DFT results

Cr3FO7Re in #38 / r²SCAN / volume 10.2 Å^3/atom
Li2MnSe4Sn in #31 / r²SCAN+rVV10 / calculated energy gap 1.70 eV [expt.: Li2MnSe4Sn (orthorhombic): band gap 2.03 eV]